First-principles data

Crystal & Space group & Case & Functional & Remark & Result & lab value \\
\hline
Bi$_{2}$O$_{2}$Se & C2/c & (100) surface, 4.1 Å slab & vdW-DF2 & - & E$_{vac}$ − E$_{VBM}$ 4.67 eV & Bi2O2Se (I4/mmm): ionisation energy = 5.1 eV (n-type, valence band level) \\
BiCa$_{2}$S & R-3m & (11-20) surface, 6.0 Å slab & DFT-r2SCAN & - & E$_{surf}$ 0.76 J m-2 & - \\
Ga$_{2}$Pt$_{2}$Rh & P-3m1 & (0001) surface, 10.4 Å slab & PBEsol+DMFT & - & calculated E$_{g}$ 0.00 eV & - \\
Al$_{2}$B$_{5}$N$_{7}$ & Cm & neutral vacancy on the aluminum sublattice, 70-atom supercell & r²SCAN+rVV10 & - & calculated widest band gap in the vicinity of the Fermi level 1.103 eV; calculated ε(lowest unoccupied) − ε(highest occupied) 0.061 eV & - \\
InScSe$_{2}$ & R-3m & (11-20) surface, 3.9 Å slab & MS2 & - & calculated direct band gap 2.061 eV & - \\
1T-SnSe2 & P-3m1 & Ag substituting for Sn, 1 in 9 & r²SCAN+rVV10 & - & a-axis length 3.857 Å; unit cell dimension c 5.938 Å; mean dopant-site bond length (CN = 6) 2.795 Å; volume change per atom -2.939 % & - \\
TiRh8 & I4/mmm & - & DFT (LDA) & - & electronic density of states near the Fermi level (within about 0.4 eV) 1.270 states/eV per atom & - \\
Nb$_{5}$Ta$_{7}$ & Cmmm & titanium substituting for niobium (site 3 of 3), 1/10 substitution & DFT-r2SCAN & - & a-axis length 6.614 Å; unit-cell parameter b 19.80 Å; unit cell dimension c 3.301 Å; mean dopant-site bond length (CN = 8) 2.869 Å; volume change per atom -0.212 % & - \\
GaIn$_{2}$Te$_{2}$Se & I4mm & neutral tellurium on the gallium site, relative to the pure elements, supercell of 30 atoms & PET-OMat-S (machine-learned potential) & - & E$_{form}$ 0.34 eV & - \\
Ga$_{6}$YCa$_{2}$ & P6/mmm & (10-10) surface, 12.7 Å slab & DFT-HSE06 & doubtful & electronic density of states near the Fermi level (within about 0.2 eV) 0.372 states/eV per atom & - \\
ReK$_{3}$C$_{4}$N$_{4}$O$_{2}$ & P-1 & - & vdW-DF2 & - & calculated widest band gap in the vicinity of the Fermi level 2.272 eV; calculated ε(lowest unoccupied) − ε(highest occupied) 2.272 eV & - \\
Ga$_{4}$Ni$_{2}$Ca$_{3}$ & C2/m & (010) surface, 6.4 Å slab & DFT-PBEsol & - & work function Φ 3.54 eV & - \\